First-principles data

An O atom (bonded to 3 Hf at 2.02 to 2.15 Å; 0.5 Å from the defect's centre; 2.3 Å into the amorphous HfO2 from the interface) at an O vacancy (charge +2; 1.9 Å into the amorphous HfO2 from the interface) in a stack of amorphous InGaZnO$_{4}$ with an amorphous HfO$_{2}$ overlayer was studied in PBEsol ΔSCF on HSE06 geometries (remark: atoms' shifts narrowly missed their lab check; one small model of the interface; includes a wider rearrangement of the stack; atoms move off their sites; the defect has rebonded away from its first site), where its core-level O 1s binding-energy shift (relative to the same atom without the defect) equals 0.98 eV, its initial-state part of the O 1s shift (relative to the same atom without the defect) equals 0.94 eV and its final-state (screening) part of the O 1s shift (relative to the same atom without the defect) equals 0.04 eV.

Within HSE06 ΔSCF on r²SCAN+rVV10 geometries, an O atom (in C9H21O3Ti; bonded to C and Ti, and to Hf of the surface; one of 2 alike) of the adsorbed product of the step O-H* + Ti(OiPr)4 → O-Ti(OiPr)3* + iPrOH on hydroxyl-covered monoclinic HfO$_{2}$(-111) with OH densities of 2.3 nm⁻² (terminal) and 2.3 nm⁻² (bridging) (θ = 0.76 nm⁻²) (remark: not checked against measurements; the product may have lower forms) is found to have a core-level O 1s binding-energy shift (relative to O bonded to C and Ti in gaseous Ti(OiPr)4) of 0.15 eV.